rhombohedral SrPbS<sub>2</sub> in No. 166 was studied in r²SCAN+rVV10, where its density equals 5.54 g/cm³, its formation energy ΔE<sub>cp</sub> relative to the most competing phases equals 25 meV per atom and its cohesive energy E<sub>c</sub> equals 4.37 eV/atom. Within r2SCAN, Hf2SbAs in P63/mmc is found to have a density of 10.62 g/cm³, a formation energy ΔE<sub>cp</sub> relative to the most competing phases of -33 meV per atom, a cohesive energy E<sub>c</sub> of 5.46 eV/atom and a density of states at the Fermi level of 0.23 per eV per atom. Heusler Rh2MnGe in Fm-3m was studied in r2SCAN, where its density equals 10.07 g/cm³, its formation energy ΔE<sub>cp</sub> relative to the most competing phases equals -15 meV per atom, its cohesive energy E<sub>c</sub> equals 5.08 eV/atom and its density of states at the Fermi level equals 0.28 per eV per atom. Within r2SCAN, KSc4As3Te2 in R-3m is found to have a density of 4.71 g/cm³, a formation energy ΔE<sub>cp</sub> relative to the most competing phases of 45 meV per atom, a cohesive energy E<sub>c</sub> of 4.52 eV/atom and a density of states at the Fermi level of 0.09 per eV per atom. Within revTPSS, TiRu3Al2 in P-3m1 is found to have a density of 8.26 g/cm³ and a density of states at the Fermi level of 0.71 per eV per atom. Within r2SCAN, orthorhombic Hf<sub>12</sub>Re<sub>5</sub>Os<sub>4</sub>Au<sub>5</sub> in No. 65 is found to have a density of 17.43 g/cm³, a formation energy ΔE<sub>cp</sub> relative to the most competing phases of 21 meV per atom, a cohesive energy E<sub>c</sub> of 6.87 eV/atom and a density of states at the Fermi level of 0.26 per eV per atom. cubic Pa<sub>3</sub>Ge in No. 221 was studied in r2SCAN, where its density equals 14.19 g/cm³, its cohesive energy E<sub>c</sub> equals 6.07 eV/atom and its density of states at the Fermi level equals 1.87 per eV per atom. Within r2SCAN, CaTi2O5 in Cmcm is found to have a density of 3.56 g/cm³ and a cohesive energy E<sub>c</sub> of 6.53 eV/atom.